Relaxed structures from a DFT study of these cases:
- a 2-atom Fe cluster on bare GaN(10-10)
- a single Fe adatom on bare GaN(10-10)
- a 3-atom Fe cluster on bare GaN(10-10)
- a 4-atom Fe cluster on bare GaN(10-10)
- a 5-atom Fe cluster on bare GaN(10-10)
- a 6-atom Fe cluster on bare GaN(10-10)

They can include metastable forms and reference structures, such as a clean host or a free molecule. Learned potentials proposed many of the starting structures, and made any amorphous part.

A slab (Fe4Ga48N48, net moment 14 μB), relaxed in r2SCAN+rVV10 with the first 48 atoms held:
100
Lattice="10.8451 0 0 -4.9375 9.0948 0 0 0 27.6" pbc="T T F"
N 8.517 0.959 2
N 0.464 2.475 2
N 3.256 3.991 2
N 6.048 5.507 2
N -2.005 7.022 2
N 0.787 8.538 2
Ga 1.319 0.9 2.248
Ga 4.111 2.416 2.248
Ga 6.903 3.932 2.248
Ga -1.15 5.448 2.248
Ga 1.642 6.964 2.248
Ga 4.434 8.479 2.248
Ga 6.825 0.746 2.797
Ga -1.228 2.262 2.797
Ga 1.564 3.778 2.797
Ga 4.356 5.293 2.797
Ga -3.697 6.809 2.797
Ga -0.904 8.325 2.797
N 3.105 0.939 2.882
N 5.898 2.455 2.882
N -2.156 3.97 2.882
N 0.637 5.486 2.882
N 3.429 7.002 2.882
N -4.624 8.518 2.882
N 7.118 0.207 4.729
N -0.935 1.723 4.729
N 1.857 3.238 4.729
N 4.649 4.754 4.729
N -3.404 6.27 4.729
N -0.612 7.786 4.729
Ga -0.011 0.02 4.779
Ga 2.781 1.536 4.779
Ga 5.573 3.052 4.779
Ga -2.48 4.567 4.779
Ga 0.312 6.083 4.779
Ga 3.105 7.599 4.779
N 1.699 0.199 5.649
Ga 8.215 1.514 5.622
N 4.491 1.715 5.649
Ga 0.162 3.03 5.622
N 7.284 3.231 5.649
Ga 2.955 4.546 5.622
N -0.77 4.747 5.649
Ga 5.747 6.062 5.622
N 2.023 6.263 5.649
Ga -2.306 7.578 5.622
N 4.815 7.778 5.649
Ga 0.486 9.093 5.622
Ga 1.405 0.754 7.508
N 8.511 0.952 7.48
Ga 4.188 2.274 7.511
N 0.472 2.477 7.48
Ga 6.97 3.802 7.492
N 3.271 4 7.491
Ga -1.078 5.321 7.492
N 6.05 5.511 7.47
Ga 1.72 6.822 7.511
N -2.01 7.023 7.47
Ga 4.51 8.327 7.508
N 0.771 8.531 7.491
Ga -1.23 2.266 8.338
Ga 6.804 0.759 8.351
N 3.095 0.971 8.411
N 5.9 2.482 8.413
Ga 1.564 3.803 8.351
N -2.157 3.972 8.386
Ga 4.37 5.342 8.394
N 0.612 5.499 8.413
Ga -3.723 6.859 8.381
N 3.407 7.028 8.411
Ga -0.953 8.341 8.395
N -4.648 8.561 8.385
N -0.918 1.69 10.25
Ga -2.492 4.591 10.201
N -3.402 6.267 10.167
N 7.134 0.175 10.26
Ga 5.54 3.022 10.295
N 1.874 3.208 10.26
N 4.676 4.745 10.268
Ga 0.356 6.095 10.295
N -0.618 7.759 10.269
Ga -4.897 9.019 10.326
Ga 2.792 1.459 10.351
Ga 3.163 7.547 10.351
Ga 5.337 0.123 10.883
Ga 8.165 1.607 10.886
Ga 0.112 3.123 10.886
Ga 2.899 4.686 10.883
N 1.703 0.174 11.141
N 4.5 1.713 11.148
N 2.019 6.253 11.148
N 4.833 7.761 11.141
N 7.298 3.226 11.159
N -0.773 4.732 11.158
Ga 5.753 6.128 11.239
Ga -2.363 7.609 11.238
Fe 7.037 4.34 12.747
Fe -1.564 5.558 12.746
Fe -3.572 6.582 13.347
Fe -2.63 4.846 14.708

A slab (Fe4Ga48N48, net moment 12 μB), relaxed in r2SCAN+rVV10 with the first 48 atoms held:
100
Lattice="10.8451 0 0 -4.9375 9.0948 0 0 0 27.6" pbc="T T F"
N 8.517 0.959 2
N 0.464 2.475 2
N 3.256 3.991 2
N 6.048 5.507 2
N -2.005 7.022 2
N 0.787 8.538 2
Ga 1.319 0.9 2.248
Ga 4.111 2.416 2.248
Ga 6.903 3.932 2.248
Ga -1.15 5.448 2.248
Ga 1.642 6.964 2.248
Ga 4.434 8.479 2.248
Ga 6.825 0.746 2.797
Ga -1.228 2.262 2.797
Ga 1.564 3.778 2.797
Ga 4.356 5.293 2.797
Ga -3.697 6.809 2.797
Ga -0.904 8.325 2.797
N 3.105 0.939 2.882
N 5.898 2.455 2.882
N -2.156 3.97 2.882
N 0.637 5.486 2.882
N 3.429 7.002 2.882
N -4.624 8.518 2.882
N 7.118 0.207 4.729
N -0.935 1.723 4.729
N 1.857 3.238 4.729
N 4.649 4.754 4.729
N -3.404 6.27 4.729
N -0.612 7.786 4.729
Ga -0.011 0.02 4.779
Ga 2.781 1.536 4.779
Ga 5.573 3.052 4.779
Ga -2.48 4.567 4.779
Ga 0.312 6.083 4.779
Ga 3.105 7.599 4.779
N 1.699 0.199 5.649
Ga 8.215 1.514 5.622
N 4.491 1.715 5.649
Ga 0.162 3.03 5.622
N 7.284 3.231 5.649
Ga 2.955 4.546 5.622
N -0.77 4.747 5.649
Ga 5.747 6.062 5.622
N 2.023 6.263 5.649
Ga -2.306 7.578 5.622
N 4.815 7.778 5.649
Ga 0.486 9.093 5.622
Ga 1.402 0.761 7.497
N 8.512 0.953 7.481
Ga 4.188 2.275 7.51
N 0.471 2.476 7.481
Ga 6.974 3.794 7.505
N 3.266 3.999 7.492
Ga -1.073 5.313 7.505
N 6.046 5.507 7.47
Ga 1.718 6.822 7.509
N -2.004 7.024 7.469
Ga 4.506 8.334 7.497
N 0.775 8.534 7.492
Ga -1.247 2.298 8.334
Ga 6.798 0.777 8.352
N 3.086 0.959 8.411
N 5.879 2.483 8.409
Ga 1.554 3.818 8.352
N -2.167 3.991 8.382
Ga 4.37 5.328 8.392
N 0.622 5.516 8.408
Ga -3.707 6.828 8.366
N 3.422 7.028 8.41
Ga -0.941 8.332 8.392
N -4.637 8.541 8.382
N -0.919 1.693 10.228
N -3.39 6.246 10.168
Ga -4.926 9.081 10.237
N 7.128 0.176 10.255
Ga 2.824 1.514 10.306
Ga 5.587 3.025 10.345
N 1.879 3.215 10.256
Ga -2.469 4.547 10.294
N 4.684 4.749 10.28
Ga 0.326 6.057 10.343
Ga 3.098 7.55 10.304
N -0.626 7.754 10.276
Ga 5.335 0.124 10.888
Ga 8.141 1.657 10.872
Ga 0.086 3.172 10.871
Ga 2.898 4.691 10.891
N 1.698 0.208 11.107
N 4.492 1.71 11.148
N 7.293 3.235 11.123
N -0.778 4.74 11.122
N 2.023 6.26 11.147
N 4.807 7.783 11.1
Ga 5.806 6.067 11.177
Ga -2.337 7.527 11.182
Fe 5.35 7.787 12.914
Fe -3.478 8.852 12.94
Fe -3.531 6.553 13.323
Fe 6.447 8.017 14.952

A slab (Fe4Ga48N48, net moment 6 μB), relaxed in r2SCAN+rVV10 with the first 48 atoms held:
100
Lattice="10.8451 0 0 -4.9375 9.0948 0 0 0 27.6" pbc="T T F"
N 8.517 0.959 2
N 0.464 2.475 2
N 3.256 3.991 2
N 6.048 5.507 2
N -2.005 7.022 2
N 0.787 8.538 2
Ga 1.319 0.9 2.248
Ga 4.111 2.416 2.248
Ga 6.903 3.932 2.248
Ga -1.15 5.448 2.248
Ga 1.642 6.964 2.248
Ga 4.434 8.479 2.248
Ga 6.825 0.746 2.797
Ga -1.228 2.262 2.797
Ga 1.564 3.778 2.797
Ga 4.356 5.293 2.797
Ga -3.697 6.809 2.797
Ga -0.904 8.325 2.797
N 3.105 0.939 2.882
N 5.898 2.455 2.882
N -2.156 3.97 2.882
N 0.637 5.486 2.882
N 3.429 7.002 2.882
N -4.624 8.518 2.882
N 7.118 0.207 4.729
N -0.935 1.723 4.729
N 1.857 3.238 4.729
N 4.649 4.754 4.729
N -3.404 6.27 4.729
N -0.612 7.786 4.729
Ga -0.011 0.02 4.779
Ga 2.781 1.536 4.779
Ga 5.573 3.052 4.779
Ga -2.48 4.567 4.779
Ga 0.312 6.083 4.779
Ga 3.105 7.599 4.779
N 1.699 0.199 5.649
Ga 8.215 1.514 5.622
N 4.491 1.715 5.649
Ga 0.162 3.03 5.622
N 7.284 3.231 5.649
Ga 2.955 4.546 5.622
N -0.77 4.747 5.649
Ga 5.747 6.062 5.622
N 2.023 6.263 5.649
Ga -2.306 7.578 5.622
N 4.815 7.778 5.649
Ga 0.486 9.093 5.622
Ga 1.404 0.779 7.489
N 8.509 0.957 7.467
Ga 4.201 2.273 7.523
N 0.466 2.48 7.466
Ga 6.957 3.785 7.481
N 3.243 3.983 7.497
Ga -1.053 5.322 7.484
N 6.044 5.508 7.48
Ga 1.704 6.822 7.522
N -1.99 7.028 7.473
Ga 4.489 8.342 7.486
N 0.789 8.549 7.507
N 8.678 3.99 8.31
Ga -3.695 6.854 8.336
N 6.207 8.534 8.343
Ga 6.839 0.787 8.413
N 3.093 0.961 8.409
Ga 9.604 2.28 8.367
N 5.901 2.494 8.446
Ga 1.519 3.791 8.403
Ga 4.338 5.309 8.354
N 0.607 5.509 8.445
N 3.417 7.022 8.415
Ga -0.924 8.34 8.406
N -0.926 1.706 10.147
Ga 8.368 4.55 10.101
Ga -0.011 0.031 10.164
N -3.379 6.268 10.193
N 7.153 0.215 10.296
Ga 2.84 1.536 10.295
N 1.851 3.212 10.279
N 4.676 4.712 10.273
Ga 3.057 7.566 10.303
N -0.624 7.749 10.294
Ga 5.654 3.001 10.386
Ga 0.301 6.031 10.38
Ga 5.362 0.116 10.902
Ga 2.875 4.666 10.893
Ga 5.722 6.157 10.859
N 1.696 0.189 11.038
N -0.844 4.698 11.15
N 4.821 7.755 11.1
N 4.513 1.708 11.156
N 7.377 3.273 11.194
N 2.015 6.246 11.161
Ga -2.341 7.593 11.23
Ga 8.324 1.49 11.326
Ga 0.153 2.962 11.25
Fe -2.025 3.83 12.438
Fe 1.035 0.409 12.811
Fe 4.727 8.737 12.779
Fe -0.747 1.856 13.329

A slab (Fe4Ga48N48, net moment 14 μB), relaxed in r2SCAN+rVV10 with the first 48 atoms held:
100
Lattice="10.8451 0 0 -4.9375 9.0948 0 0 0 27.6" pbc="T T F"
N 8.517 0.959 2
N 0.464 2.475 2
N 3.256 3.991 2
N 6.048 5.507 2
N -2.005 7.022 2
N 0.787 8.538 2
Ga 1.319 0.9 2.248
Ga 4.111 2.416 2.248
Ga 6.903 3.932 2.248
Ga -1.15 5.448 2.248
Ga 1.642 6.964 2.248
Ga 4.434 8.479 2.248
Ga 6.825 0.746 2.797
Ga -1.228 2.262 2.797
Ga 1.564 3.778 2.797
Ga 4.356 5.293 2.797
Ga -3.697 6.809 2.797
Ga -0.904 8.325 2.797
N 3.105 0.939 2.882
N 5.898 2.455 2.882
N -2.156 3.97 2.882
N 0.637 5.486 2.882
N 3.429 7.002 2.882
N -4.624 8.518 2.882
N 7.118 0.207 4.729
N -0.935 1.723 4.729
N 1.857 3.238 4.729
N 4.649 4.754 4.729
N -3.404 6.27 4.729
N -0.612 7.786 4.729
Ga -0.011 0.02 4.779
Ga 2.781 1.536 4.779
Ga 5.573 3.052 4.779
Ga -2.48 4.567 4.779
Ga 0.312 6.083 4.779
Ga 3.105 7.599 4.779
N 1.699 0.199 5.649
Ga 8.215 1.514 5.622
N 4.491 1.715 5.649
Ga 0.162 3.03 5.622
N 7.284 3.231 5.649
Ga 2.955 4.546 5.622
N -0.77 4.747 5.649
Ga 5.747 6.062 5.622
N 2.023 6.263 5.649
Ga -2.306 7.578 5.622
N 4.815 7.778 5.649
Ga 0.486 9.093 5.622
Ga 1.395 0.758 7.51
N 8.526 0.959 7.479
Ga 4.178 2.287 7.491
N 0.48 2.484 7.49
Ga 6.975 3.805 7.491
N 3.259 3.995 7.47
Ga -1.072 5.306 7.51
N 6.043 5.506 7.47
Ga 1.719 6.812 7.508
N -2.021 7.014 7.49
Ga 4.52 8.332 7.509
N 0.782 8.53 7.479
Ga 6.822 0.751 8.334
Ga -1.228 2.287 8.347
Ga -0.925 8.338 8.347
N 3.109 0.965 8.41
N 5.895 2.458 8.385
Ga 1.576 3.828 8.391
N 8.665 3.982 8.41
Ga 4.329 5.344 8.384
N 0.615 5.513 8.409
Ga 7.1 6.827 8.391
N 3.406 7.045 8.386
N -4.635 8.551 8.409
N 7.136 0.173 10.245
Ga 5.559 3.078 10.199
N 4.649 4.753 10.173
Ga 2.747 1.507 10.29
N -0.916 1.693 10.255
N 1.883 3.229 10.262
Ga -2.437 4.581 10.29
Ga 0.37 6.033 10.349
N 7.434 6.244 10.262
Ga 3.157 7.503 10.328
N -0.597 7.754 10.256
Ga 5.908 9.038 10.35
Ga 5.374 0.091 10.878
Ga 8.166 1.607 10.878
Ga 0.106 3.173 10.879
Ga -2.394 7.703 10.879
N 1.709 0.199 11.147
N -0.775 4.739 11.147
N 2.04 6.246 11.136
N 4.82 7.755 11.136
N 4.508 1.709 11.153
N 7.279 3.214 11.153
Ga 2.957 4.61 11.241
Ga 5.693 6.095 11.241
Fe 4.217 2.798 12.752
Fe 6.525 4.051 12.751
Fe 4.502 5.024 13.33
Fe 5.437 3.305 14.695

A slab (Fe4Ga48N48, net moment 14 μB), relaxed in r2SCAN+rVV10 with the first 48 atoms held:
100
Lattice="10.8451 0 0 -4.9375 9.0948 0 0 0 27.6" pbc="T T F"
N 8.517 0.959 2
N 0.464 2.475 2
N 3.256 3.991 2
N 6.048 5.507 2
N -2.005 7.022 2
N 0.787 8.538 2
Ga 1.319 0.9 2.248
Ga 4.111 2.416 2.248
Ga 6.903 3.932 2.248
Ga -1.15 5.448 2.248
Ga 1.642 6.964 2.248
Ga 4.434 8.479 2.248
Ga 6.825 0.746 2.797
Ga -1.228 2.262 2.797
Ga 1.564 3.778 2.797
Ga 4.356 5.293 2.797
Ga -3.697 6.809 2.797
Ga -0.904 8.325 2.797
N 3.105 0.939 2.882
N 5.898 2.455 2.882
N -2.156 3.97 2.882
N 0.637 5.486 2.882
N 3.429 7.002 2.882
N -4.624 8.518 2.882
N 7.118 0.207 4.729
N -0.935 1.723 4.729
N 1.857 3.238 4.729
N 4.649 4.754 4.729
N -3.404 6.27 4.729
N -0.612 7.786 4.729
Ga -0.011 0.02 4.779
Ga 2.781 1.536 4.779
Ga 5.573 3.052 4.779
Ga -2.48 4.567 4.779
Ga 0.312 6.083 4.779
Ga 3.105 7.599 4.779
N 1.699 0.199 5.649
Ga 8.215 1.514 5.622
N 4.491 1.715 5.649
Ga 0.162 3.03 5.622
N 7.284 3.231 5.649
Ga 2.955 4.546 5.622
N -0.77 4.747 5.649
Ga 5.747 6.062 5.622
N 2.023 6.263 5.649
Ga -2.306 7.578 5.622
N 4.815 7.778 5.649
Ga 0.486 9.093 5.622
Ga 1.395 0.753 7.517
N 8.516 0.965 7.468
Ga 4.17 2.27 7.49
N 0.452 2.466 7.494
Ga 6.99 3.795 7.489
N 3.251 3.99 7.48
Ga -1.071 5.317 7.508
N 6.063 5.508 7.472
Ga 1.708 6.822 7.498
N -2.002 7.037 7.504
Ga 4.512 8.357 7.489
N 0.782 8.534 7.467
Ga 4.361 5.328 8.343
Ga 6.81 0.76 8.366
N 3.097 0.961 8.42
Ga 9.583 2.263 8.408
N 5.881 2.473 8.356
Ga 1.539 3.806 8.357
N -2.167 3.991 8.397
N 0.623 5.517 8.417
Ga 7.124 6.834 8.388
N 3.434 7.022 8.359
Ga -0.882 8.354 8.419
N 6.191 8.538 8.425
N 7.117 0.141 10.147
Ga 5.549 3.033 10.176
N 4.658 4.752 10.196
Ga 3.104 7.538 10.206
Ga 2.778 1.481 10.313
N 9.894 1.67 10.295
N 1.863 3.201 10.263
Ga -2.427 4.589 10.264
N 7.438 6.269 10.262
N -0.561 7.793 10.318
Ga -4.918 9.079 10.32
Ga 0.33 6.062 10.36
Ga 0.063 3.14 10.89
Ga 2.892 4.673 10.865
Ga -2.355 7.71 10.903
N 7.257 3.284 11.037
Fe 8.07 1.528 11.13
N 4.496 1.735 11.106
N -0.77 4.737 11.141
N 2.052 6.262 11.126
N 1.697 0.188 11.168
N 4.811 7.718 11.211
Ga 5.765 5.981 11.252
Ga 0.618 9.064 11.296
Fe 6.817 3.301 12.848
Ga 4.017 8.531 12.761
Fe 5.012 1.79 12.91
Fe 7.183 0.979 13.353

A slab (Fe4Ga48N48, net moment 6.1 μB), relaxed in PBEsol with the first 48 atoms held:
100
Lattice="10.8451 0 0 -4.9375 9.0948 0 0 0 27.6" pbc="T T F"
N 8.517 0.959 2
N 0.464 2.475 2
N 3.256 3.991 2
N 6.048 5.507 2
N -2.005 7.022 2
N 0.787 8.538 2
Ga 1.319 0.9 2.248
Ga 4.111 2.416 2.248
Ga 6.903 3.932 2.248
Ga -1.15 5.448 2.248
Ga 1.642 6.964 2.248
Ga 4.434 8.479 2.248
Ga 6.825 0.746 2.797
Ga -1.228 2.262 2.797
Ga 1.564 3.778 2.797
Ga 4.356 5.293 2.797
Ga -3.697 6.809 2.797
Ga -0.904 8.325 2.797
N 3.105 0.939 2.882
N 5.898 2.455 2.882
N -2.156 3.97 2.882
N 0.637 5.486 2.882
N 3.429 7.002 2.882
N -4.624 8.518 2.882
N 7.118 0.207 4.729
N -0.935 1.723 4.729
N 1.857 3.238 4.729
N 4.649 4.754 4.729
N -3.404 6.27 4.729
N -0.612 7.786 4.729
Ga -0.011 0.02 4.779
Ga 2.781 1.536 4.779
Ga 5.573 3.052 4.779
Ga -2.48 4.567 4.779
Ga 0.312 6.083 4.779
Ga 3.105 7.599 4.779
N 1.699 0.199 5.649
Ga 8.215 1.514 5.622
N 4.491 1.715 5.649
Ga 0.162 3.03 5.622
N 7.284 3.231 5.649
Ga 2.955 4.546 5.622
N -0.77 4.747 5.649
Ga 5.747 6.062 5.622
N 2.023 6.263 5.649
Ga -2.306 7.578 5.622
N 4.815 7.778 5.649
Ga 0.486 9.093 5.622
Ga 1.402 0.779 7.496
N 8.507 0.956 7.465
Ga 4.196 2.276 7.53
N 0.472 2.481 7.465
Ga 6.955 3.78 7.484
N 3.24 3.986 7.508
Ga -1.051 5.321 7.484
N 6.036 5.5 7.481
Ga 1.713 6.816 7.53
N -1.993 7.029 7.481
Ga 4.491 8.343 7.496
N 0.8 8.548 7.508
N -2.167 3.991 8.317
Ga -3.716 6.847 8.316
Ga 6.845 0.787 8.423
N 3.087 0.96 8.438
Ga -1.237 2.278 8.359
Ga 1.518 3.784 8.423
Ga 4.336 5.311 8.379
N 3.421 7.028 8.438
Ga -0.909 8.351 8.381
N -4.634 8.537 8.375
N 5.898 2.493 8.458
N 0.605 5.507 8.457
N -0.927 1.707 10.126
Ga -2.469 4.549 10.108
Ga -0.018 0.034 10.213
N -3.398 6.26 10.19
N 7.158 0.216 10.309
Ga 2.829 1.55 10.337
N 1.827 3.21 10.308
N 4.674 4.718 10.295
Ga 3.067 7.567 10.337
N -0.597 7.745 10.296
Ga 5.641 3.006 10.393
Ga 0.313 6.003 10.393
Ga 5.373 0.135 10.913
Ga 2.867 4.663 10.913
Ga 5.712 6.155 10.946
Ga -2.366 7.655 10.959
N 1.7 0.192 11.162
N 4.509 1.715 11.187
N 7.362 3.285 11.197
N -0.857 4.711 11.196
N 2.014 6.248 11.187
N 4.82 7.773 11.163
Ga 8.331 1.498 11.319
Ga 0.113 2.923 11.319
Fe -2.069 3.813 12.394
Fe 0.882 0.787 12.813
Fe 4.779 8.785 12.82
Fe -1.012 1.865 13.289

A slab (Fe4Ga48N48, net moment 6 μB), relaxed in rev-vdW-DF2 with the first 48 atoms held:
100
Lattice="10.8451 0 0 -4.9375 9.0948 0 0 0 27.6" pbc="T T F"
N 8.517 0.959 2
N 0.464 2.475 2
N 3.256 3.991 2
N 6.048 5.507 2
N -2.005 7.022 2
N 0.787 8.538 2
Ga 1.319 0.9 2.248
Ga 4.111 2.416 2.248
Ga 6.903 3.932 2.248
Ga -1.15 5.448 2.248
Ga 1.642 6.964 2.248
Ga 4.434 8.479 2.248
Ga 6.825 0.746 2.797
Ga -1.228 2.262 2.797
Ga 1.564 3.778 2.797
Ga 4.356 5.293 2.797
Ga -3.697 6.809 2.797
Ga -0.904 8.325 2.797
N 3.105 0.939 2.882
N 5.898 2.455 2.882
N -2.156 3.97 2.882
N 0.637 5.486 2.882
N 3.429 7.002 2.882
N -4.624 8.518 2.882
N 7.118 0.207 4.729
N -0.935 1.723 4.729
N 1.857 3.238 4.729
N 4.649 4.754 4.729
N -3.404 6.27 4.729
N -0.612 7.786 4.729
Ga -0.011 0.02 4.779
Ga 2.781 1.536 4.779
Ga 5.573 3.052 4.779
Ga -2.48 4.567 4.779
Ga 0.312 6.083 4.779
Ga 3.105 7.599 4.779
N 1.699 0.199 5.649
Ga 8.215 1.514 5.622
N 4.491 1.715 5.649
Ga 0.162 3.03 5.622
N 7.284 3.231 5.649
Ga 2.955 4.546 5.622
N -0.77 4.747 5.649
Ga 5.747 6.062 5.622
N 2.023 6.263 5.649
Ga -2.306 7.578 5.622
N 4.815 7.778 5.649
Ga 0.486 9.093 5.622
Ga 1.406 0.775 7.511
N 8.505 0.955 7.479
Ga 4.202 2.271 7.549
N 0.47 2.483 7.479
Ga 6.958 3.78 7.504
N 3.243 3.985 7.519
Ga -1.05 5.319 7.505
N 6.041 5.505 7.495
Ga 1.71 6.817 7.55
N -1.991 7.029 7.492
Ga 4.492 8.338 7.51
N 0.789 8.548 7.526
Ga 9.608 2.273 8.392
Ga 1.523 3.785 8.45
N -2.167 3.99 8.356
Ga 4.343 5.306 8.407
Ga -3.699 6.844 8.37
Ga -0.919 8.336 8.444
N 6.21 8.533 8.39
Ga 6.841 0.78 8.455
N 3.091 0.96 8.463
N 5.9 2.494 8.497
N 0.606 5.509 8.494
N 3.42 7.025 8.47
Ga -0.011 0.023 10.231
N 9.918 1.703 10.175
Ga 8.372 4.549 10.162
N -3.387 6.266 10.242
N 1.84 3.208 10.342
N 4.68 4.713 10.34
N 7.155 0.213 10.355
Ga 2.838 1.532 10.367
Ga 0.31 6.02 10.448
Ga 3.072 7.561 10.381
N -0.623 7.744 10.357
Ga 5.65 2.997 10.455
Ga 5.367 0.111 11.001
Ga 2.876 4.655 10.994
Ga 5.726 6.155 11
N 1.688 0.195 11.17
N 4.826 7.778 11.225
N 4.508 1.711 11.26
N 7.379 3.275 11.281
N -0.851 4.704 11.251
N 2.016 6.25 11.261
Ga -2.353 7.591 11.268
Ga 8.338 1.48 11.38
Ga 0.14 2.925 11.351
Fe -2.035 3.816 12.488
Fe 1.011 0.608 12.908
Fe 4.753 8.791 12.907
Fe -0.844 1.866 13.364

A slab (Fe4Ga48N48, net moment 12 μB), relaxed in PBEsol with the first 48 atoms held:
100
Lattice="10.8451 0 0 -4.9375 9.0948 0 0 0 27.6" pbc="T T F"
N 8.517 0.959 2
N 0.464 2.475 2
N 3.256 3.991 2
N 6.048 5.507 2
N -2.005 7.022 2
N 0.787 8.538 2
Ga 1.319 0.9 2.248
Ga 4.111 2.416 2.248
Ga 6.903 3.932 2.248
Ga -1.15 5.448 2.248
Ga 1.642 6.964 2.248
Ga 4.434 8.479 2.248
Ga 6.825 0.746 2.797
Ga -1.228 2.262 2.797
Ga 1.564 3.778 2.797
Ga 4.356 5.293 2.797
Ga -3.697 6.809 2.797
Ga -0.904 8.325 2.797
N 3.105 0.939 2.882
N 5.898 2.455 2.882
N -2.156 3.97 2.882
N 0.637 5.486 2.882
N 3.429 7.002 2.882
N -4.624 8.518 2.882
N 7.118 0.207 4.729
N -0.935 1.723 4.729
N 1.857 3.238 4.729
N 4.649 4.754 4.729
N -3.404 6.27 4.729
N -0.612 7.786 4.729
Ga -0.011 0.02 4.779
Ga 2.781 1.536 4.779
Ga 5.573 3.052 4.779
Ga -2.48 4.567 4.779
Ga 0.312 6.083 4.779
Ga 3.105 7.599 4.779
N 1.699 0.199 5.649
Ga 8.215 1.514 5.622
N 4.491 1.715 5.649
Ga 0.162 3.03 5.622
N 7.284 3.231 5.649
Ga 2.955 4.546 5.622
N -0.77 4.747 5.649
Ga 5.747 6.062 5.622
N 2.023 6.263 5.649
Ga -2.306 7.578 5.622
N 4.815 7.778 5.649
Ga 0.486 9.093 5.622
Ga 1.396 0.756 7.517
N 8.525 0.961 7.485
Ga 4.179 2.283 7.498
N 0.478 2.483 7.497
Ga 6.978 3.802 7.498
N 3.254 3.99 7.465
Ga -1.071 5.305 7.517
N 6.05 5.509 7.465
Ga 1.716 6.814 7.511
N -2.019 7.015 7.497
Ga 4.519 8.336 7.511
N 0.781 8.532 7.485
Ga 6.824 0.748 8.35
N 3.107 0.965 8.424
Ga -1.229 2.286 8.363
N 5.898 2.454 8.395
Ga 1.576 3.825 8.4
N 8.666 3.983 8.425
Ga 4.326 5.349 8.35
N 0.619 5.515 8.422
Ga 7.102 6.826 8.4
N 3.402 7.051 8.396
Ga -0.924 8.339 8.363
N -4.639 8.549 8.422
N 4.652 4.748 10.121
Ga 5.559 3.076 10.212
N 7.133 0.178 10.273
Ga 2.739 1.503 10.313
N 9.925 1.687 10.277
N 1.889 3.231 10.279
Ga -2.428 4.585 10.313
N 7.431 6.24 10.278
Ga 3.155 7.503 10.346
N -0.59 7.753 10.277
Ga 0.38 6.029 10.367
Ga 5.906 9.03 10.366
Ga 5.363 0.103 10.913
Ga 8.161 1.621 10.914
Ga 0.107 3.174 10.89
Ga -2.397 7.704 10.89
N 1.7 0.195 11.17
N 4.481 1.722 11.187
N 7.282 3.243 11.187
Ga 2.998 4.605 11.207
N -0.766 4.744 11.171
Ga 5.673 6.061 11.204
N 2.053 6.232 11.168
N 4.823 7.737 11.166
Fe 4.354 2.913 12.683
Fe 6.348 4.002 12.672
Fe 4.429 5.136 13.319
Fe 5.343 3.51 14.676

A slab (Fe4Ga48N48, net moment 12 μB), relaxed in rev-vdW-DF2 with the first 48 atoms held:
100
Lattice="10.8451 0 0 -4.9375 9.0948 0 0 0 27.6" pbc="T T F"
N 8.517 0.959 2
N 0.464 2.475 2
N 3.256 3.991 2
N 6.048 5.507 2
N -2.005 7.022 2
N 0.787 8.538 2
Ga 1.319 0.9 2.248
Ga 4.111 2.416 2.248
Ga 6.903 3.932 2.248
Ga -1.15 5.448 2.248
Ga 1.642 6.964 2.248
Ga 4.434 8.479 2.248
Ga 6.825 0.746 2.797
Ga -1.228 2.262 2.797
Ga 1.564 3.778 2.797
Ga 4.356 5.293 2.797
Ga -3.697 6.809 2.797
Ga -0.904 8.325 2.797
N 3.105 0.939 2.882
N 5.898 2.455 2.882
N -2.156 3.97 2.882
N 0.637 5.486 2.882
N 3.429 7.002 2.882
N -4.624 8.518 2.882
N 7.118 0.207 4.729
N -0.935 1.723 4.729
N 1.857 3.238 4.729
N 4.649 4.754 4.729
N -3.404 6.27 4.729
N -0.612 7.786 4.729
Ga -0.011 0.02 4.779
Ga 2.781 1.536 4.779
Ga 5.573 3.052 4.779
Ga -2.48 4.567 4.779
Ga 0.312 6.083 4.779
Ga 3.105 7.599 4.779
N 1.699 0.199 5.649
Ga 8.215 1.514 5.622
N 4.491 1.715 5.649
Ga 0.162 3.03 5.622
N 7.284 3.231 5.649
Ga 2.955 4.546 5.622
N -0.77 4.747 5.649
Ga 5.747 6.062 5.622
N 2.023 6.263 5.649
Ga -2.306 7.578 5.622
N 4.815 7.778 5.649
Ga 0.486 9.093 5.622
Ga 1.397 0.753 7.535
N 8.525 0.961 7.499
Ga 4.178 2.279 7.515
N 0.477 2.484 7.511
Ga 6.981 3.8 7.515
N 3.254 3.992 7.482
Ga -1.069 5.302 7.535
N 6.048 5.51 7.483
Ga 1.718 6.81 7.53
N -2.019 7.016 7.511
Ga 4.521 8.332 7.53
N 0.781 8.532 7.499
Ga 6.826 0.744 8.382
Ga -1.228 2.281 8.396
N 5.898 2.454 8.425
Ga 1.577 3.82 8.434
Ga 4.33 5.341 8.395
Ga 7.106 6.822 8.434
N 3.403 7.049 8.434
Ga -0.921 8.336 8.396
N 3.106 0.965 8.461
N 8.667 3.984 8.46
N 0.618 5.514 8.46
N -4.638 8.549 8.46
N 4.652 4.748 10.184
N 7.134 0.177 10.315
N 9.926 1.688 10.322
Ga 5.564 3.07 10.253
N 1.89 3.233 10.326
N 7.429 6.239 10.326
N -0.592 7.754 10.322
Ga 2.744 1.5 10.363
Ga -2.428 4.58 10.362
Ga 0.378 6.027 10.42
Ga 3.158 7.501 10.398
Ga 5.909 9.028 10.42
Ga 5.372 0.089 11.001
Ga 8.167 1.608 11
Ga 0.113 3.165 10.979
Ga -2.393 7.694 10.979
N 1.702 0.199 11.247
N -0.77 4.743 11.246
N 2.047 6.24 11.242
N 4.822 7.743 11.241
N 4.489 1.724 11.255
N 7.277 3.24 11.251
Ga 2.997 4.604 11.292
Ga 5.677 6.056 11.292
Fe 4.361 2.885 12.791
Fe 6.376 3.987 12.786
Fe 4.445 5.114 13.458
Fe 5.381 3.45 14.811
